Calculated properties

* ScZrZn2 [No. 63], (0 1 0)-oriented surface, t_film = 14.0 Å: HSE (remark: doubtful: it includes the strain energy of another functional's geometry) surface energy per unit area 1.64 J m⁻²
* In5Al [No. 65]: optPBE-vdW (remark: doubtful) D(E) averaged from about 0.4 eV below to about 0.4 eV above EF 0.482 states/eV per atom
* V5Al2C3 [No. 166], neutral C_{i} center, 40-atom simulation cell, with respect to the elemental phases: HSE (remark: doubtful: it includes the strain energy of another functional's geometry) defect formation enthalpy ΔHf 1.99 eV
* Hf5Co2Sb [No. 69], Mo_{Hf} center (3-fold site), site fraction 1/20: PET-OMAD-S (machine-learned potential) energy of substitution 1.11 eV